r2SCAN+rVV10 run on ZrFeCl₆ in No. 163 finished: modulus of rigidity (G) = 10 GPa, modulus of elasticity = 26 GPa
r2SCAN meta-GGA run on GdCN₂F in No. 63 finished: modulus of rigidity (G) = 50 GPa, modulus of elasticity = 126 GPa
r2SCAN+U run on Ti₂MnSr₃O₉ in No. 164 finished: modulus of rigidity (G) = 124 GPa, modulus of elasticity = 305 GPa
r2SCAN meta-GGA run on BiGa₁₆Co₄₇ in No. 42 finished: modulus of rigidity (G) = 82 GPa, modulus of elasticity = 213 GPa